Computed values

Y₃PdIn₅ (space group P6̄2m) was studied in MACE-MPA-0 (machine-learned potential), where its formation energy equals -0.58 eV per atom.
Within vdW-DF, Nb₃V₃Pt₂ (101̄0) (space group R32) (thickness t = 6.1 Å) is found to have a density of states within about 0.2 eV of the Fermi level of 1.346 states/eV per atom.
The neutral gallium vacancy (site 5 of 5) in InGa₅Sb₆ (space group P3m1) (calculated in a cell of 36 atoms) was studied in LDA (remark: doubtful: the moment doesn't fit the electron count, so bands are partly filled on this k-mesh), where its net spin moment of the cell equals 0.561 μB and its largest spin moment on one atom equals 0.118 μB.
The neutral mercury vacancy (site 2 of 2) in ordered Hg₀.₂₅Zn₀.₇₅S (space group R3m) (48-atom simulation cell, with respect to the elemental phases) was studied in r²SCAN, where its formation energy equals 1.97 eV.
Within r²SCAN, Sr₂Ru₃O₈ (110) (space group C2/m) (thickness t = 16.2 Å) is found to have an electron affinity of 3.54 eV.
Within PBEsol+SOC, UPS (100) (space group P4/nmm) (thickness t = 9.3 Å) (remark: doubtful) is found to have a work function of 3.66 eV.
Ba₄Mn₃NiAs₄N₂ (space group P1) was studied in HSE06 (remark: doubtful), where its calculated band gap equals 0.00 eV.
Within PBEsol, Ni substituting for Ga in rock-salt GaTe (space group Fm-3m) (1 in 16) is found to have a substitution energy of 0.28 eV.